Simulation summary

| Crystal | Symmetry | Case | Theory | Remark | Result |
|---|---|---|---|---|---|
| dissociation of adsorbed Ru(CH<sub>3</sub>NC(CH<sub>2</sub>)NCH<sub>3</sub>) into Ru* and CH<sub>3</sub>NC(CH<sub>2</sub>)NCH<sub>3</sub>* on Ru(10-11) | - | - | optB88-vdW//rev-vdW-DF2 | the same calculation in rev-vdW-DF2 missed its lab check | activation barrier from the adsorbed reactant 0.80 eV |
| free pair of neutral technetium and platinum atoms | - | lowest electronic state found, head-on collision, vs. center-of-mass energy | scalar-relativistic ωB97M-V | not checked against measurements | distance of closest approach (at 300 eV) 0.961 Å; distance of closest approach (at 1000 eV) 0.731 Å; distance of closest approach (at 3000 eV) 0.536 Å |
| amorphous InGaZnO<sub>4</sub> generated with a cooling rate of 270 K/ps | - | O atom (bonded to 3 In and 1 Zn; 2.96 Å from the defect) at an O vacancy holding one H (charge +1; as H on metal; the missing O was bonded to 1 In, 1 Ga and 1 Zn; nearest metals Ga at 1.8 Å, Zn at 1.9 Å, In at 2.2 Å, Zn at 3.2 Å and Ga at 3.2 Å) | DFT-r2SCAN | not checked against measurements; a learned potential made the glass; without the cell's charged background, about 0.2 eV higher per unit of positive charge; with the core hole its sign may differ | initial-state O 1s binding-energy shift (relative to its element's mean in the defect-free film) -0.38 eV; initial-state O 1s binding-energy shift (relative to the same atom without the defect) 0.14 eV |
| α-Al2O3 | R-3c | C on O's site next to Hf on Al's site, charge -1, C1 symmetry, local vibrational mode: the 2nd highest of 2 | DFT-r2SCAN | its lab check passed, but had no case like this | isotope shift of the harmonic wavenumber (¹³C in place of ¹²C at the defect's C) -23.1 cm-1 |
| a free-standing (110) film of 10 cation layers cut from monoclinic (P21/c) ZrO2 | - | bare | r²SCAN+rVV10 | not checked against measurements | spacing between cation layers 1 and 2 (counted from the surface, mean of both faces) 1.272 Å; spacing between cation layers 2 and 3 (counted from the surface, mean of both faces) 2.273 Å; spacing between cation layers 3 and 4 (counted from the surface, mean of both faces) 1.449 Å; spacing between cation layers 4 and 5 (counted from the surface, mean of both faces) 2.162 Å; spacing between cation layers 5 and 6 (counted from the surface, mean of both faces) 1.489 Å |
| H-covered 4H-SiC(000-1) | - | neutral N atom on C's site, surface cell area 0.98 nm² | r²SCAN+rVV10 | its electronic state is in doubt | mean length of the N atom's bonds to the host (in the top atomic layer) 1.89 Å |
| a-HfO<sub>2</sub> with a surface OH coverage of 6.7 per nm² | - | reaction OH* + PhPO3H2 → C6H6O3P* + H2O (with further changes of bonds; PhPO3H2 = phenylphosphonic acid), 1.19 nm² surface unit cell | rev-vdW-DF2//r²SCAN+rVV10 | not checked against measurements; one patch of a glass that a learned potential made; the gaseous product is hardly bound there | reaction energy (from the separated reactants to the adsorbed products) -1.78 eV |
| amorphous In-Ga-Zn oxide (In:Ga:Zn = 2:1:1) | - | O atom (bonded to 1 In and 2 Ga; 3.35 Å from the defect) at an O vacancy (charge +2; the missing O was bonded to 1 In, 1 Ga and 2 Zn; nearest metals Zn at 1.9 Å, Ga at 2.0 Å, In at 2.0 Å, Zn at 2.7 Å and Zn at 3.7 Å) | LAK on r²SCAN geometries | such values missed their lab check; a learned potential made the glass; includes a lasting rearrangement of the glass | quadrupole coupling C_Q of ¹⁷O 4.63 MHz |
| the aqueous equilibrium [VO2(H2O)4]⁺ + HF ⇌ [VOF(OH)(H2O)3]⁺ + H2O | - | - | r²SCAN-D4/SMD//B3LYP-D4 with no outer waters | not checked against measurements, and ωB97M-V/SMD's mean absolute error on binding constants is 8.1 log units | log10 of the equilibrium constant at 25 °C 6.7 |
| electron-induced heterolytic cleavage HCOOH → HOCO⁺ + H⁻ in the gas phase | - | parent molecule: formic acid | PBE0-D3(BJ)//ωB97X-D3(BJ) | not checked against measurements | thermochemical threshold energy at 0 K 11.61 eV |
| the aqueous cleavage of the Ge-Ge bond of Ge(GeH3)(OH)2-GeH3 (a cluster model of germanium) by HF | - | 3 further explicit waters, etchant at 1 mol/L, associative path | r²SCAN-D4/SMD//B3LYP-D4 | this method missed its lab check; the change with temperature is unreliable; ωB97M-V's barriers for Ge and SiGe are far above those from measured etch rates | log10 of the Eyring rate per bond in s⁻¹ (80 °C, 1 mol/L of etchant) -6.6 |
| SiCl adsorbed on Mo(110) precovered with 14.3 Si per nm² | - | 1.12 nm² cell | rev-vdW-DF2 | this method missed its lab check on clean surfaces | formation energy (against SiH4(g), HCl(g) and H2(g)) -1.19 eV |
| SiMe4 adsorbed on bare Si(100), with buckled dimers (p(2×2)) | - | molecular adsorbate, areal density 0.85 nm⁻² | rev-vdW-DF2//r²SCAN+rVV10 | the same calculation in r2SCAN+rVV10 missed its lab check | adsorption energy (negative if bound) -0.48 eV |
| CHF<sub>3</sub> adsorbed on a β-Si<sub>3</sub>N<sub>4</sub>(0001) surface terminated with 6.0 NH<sub>2</sub> nm⁻² and 6.0 NH nm⁻² | - | molecular adsorbate, areal density 0.67 nm⁻² | RPBE-D3//r²SCAN+rVV10 | not checked against measurements | adsorption energy (negative if bound) -0.38 eV |
| (0001) face of alpha-quartz SiO<sub>2</sub> bearing 9.7 geminal silanols per square nanometer | - | etch step (*O)2SiF2 + CF4(g) → (*O)SiF3 + *OCF3 (CF4 breaking the Si-O back bond), 1.44 nm² supercell | HSE06-D3(BJ)//r²SCAN+rVV10 with a ωB97M-V cluster correction | not checked against measurements | adsorption energy before reaction (negative if bound) -0.13 eV; reaction energy (from the separated reactants to the product) 2.00 eV |
| bare Al(111) | - | reaction RuO4 → RuO3* + O* (dissociative adsorption), 1.10 nm² cell | r²SCAN+rVV10 | this method missed its lab check on barriers; a higher saddle may lie on the way; a lower path may exist; other bonds change too; the saddle covers only a later part of the step | activation barrier (from the start of the path) 0.57 eV; transition-state energy (relative to the separated reactants) -9.46 eV; reverse barrier 1.59 eV |
| rutile MgF<sub>2</sub> | - | phosphorus incorporated on the magnesium sublattice (PMg) | DD-RSH-CAM | the host's gap may be too wide | transition level above valence band (-1/-2) 10.79 eV; transition level below conduction band (-1/-2) 3.42 eV; transition level above valence band (-2/-3) 11.98 eV; transition level below conduction band (-2/-3) 2.23 eV |
| cubic SrTiO<sub>3</sub> | - | arsenic incorporated on the oxygen sublattice (AsO) | DFT-HSE06 | the host's gap is unsure; not checked against measurements | transition level above valence band (+3/+1) 2.49 eV; transition level below conduction band (+3/+1) 0.84 eV; transition level above valence band (+1/-1) 2.64 eV; transition level below conduction band (+1/-1) 0.69 eV |
| TaN | P-6m2 | W migration by the interstitial mechanism | RPBE on r²SCAN geometries | not checked against measurements | migration barrier (within the (001) plane) 1.87 eV; upper bound on the migration barrier (in all three dimensions) 2.85 eV; solution energy at the highest saddle (against bulk W) 15.37 eV |
| dangling bond of N3≡Ga• type near the Si<sub>3</sub>N<sub>4</sub> interface with both polar faces of GaN | - | 0.6 Å into the GaN from interface 1, the Ga face, (0001), of GaN against Si3N4, total charge 0, reaction: Ga-H → bare Ga + H on a nearby anion | DFT-r2SCAN | one path at one site in one model; not checked against measurements | reaction energy (final less initial state) 1.26 eV |
| amorphous ternary oxide containing gallium and zinc in a mole ratio of 5 to 1 | - | Ga atom (bonded to 5 O; 3.08 Å from the defect) at interstitial H (charge -1; as a hydroxyl; nearest metals Ga at 2.3 Å, Zn at 2.8 Å, Ga at 3.0 Å, Ga at 3.1 Å and Ga at 3.1 Å) | DFT-r2SCAN | not checked against measurements; a learned potential made the glass; metals trap two of the electrons, and in HSE06 such forms are almost never as stable as charge +1; without the cell's charged background, about 0.2 eV higher per unit of positive charge; with the core hole its sign may differ | initial-state Ga 1s binding-energy shift (relative to its element's mean in the defect-free film) -0.08 eV; initial-state Ga 1s binding-energy shift (relative to the same atom without the defect) -0.27 eV |
| nitrogen vacancy near the Al<sub>2</sub>O<sub>3</sub>/GaN(0001) interface | - | 3.5 Å into GaN from interface 2, N-face GaN (000-1) / Al<sub>2</sub>O<sub>3</sub>, 4-fold Ga coordination | DFT-HSE06 | one site in one model; not converged with the cell's size; this method missed its lab check; includes rebonding | mass-weighted displacement ΔQ between the charge states (+3/+1) 8.4 amu^½ Å |
| clean W(110) surface | - | (cyclopentadienyl)tris(dimethylamido)hafnium adsorbed on a full inhibitor layer of thiophene (bound by thiophene → C4H4S*; 2.7 per nm²), less one molecule per cell,, 1.48 nm² surface unit cell | transition-state theory on rev-vdW-DF2//r²SCAN+rVV10 | not checked against measurements; its electronic state is in doubt; with estimated vibrations | Arrhenius activation energy of molecular desorption (250 °C) 0.79 eV; log10 of the rate constant of molecular desorption in s⁻¹ (150 °C) 9.7; log10 of the rate constant of molecular desorption in s⁻¹ (250 °C) 11.5; log10 of the rate constant of molecular desorption in s⁻¹ (350 °C) 12.7 |
| amorphous BN with sp² bonding | - | reaction B-N + HF → B-F + H-N of one molecule with one B-N bond, product structure, from one representative bond of length 1.44 Å between the attacked B (bound to 3 N) and the departing N (bound to 3 B, at 104° and 120° to the bond) | r²SCAN+rVV10 | the glass is a bond-switching model; the molecule falls apart with no barrier | Bader charge of the attacked B 2.32 e; Bader charge of the leaving N -1.89 e; Bader charge of the molecule's F -0.88 e; Bader charge of the transferred H 0.41 e |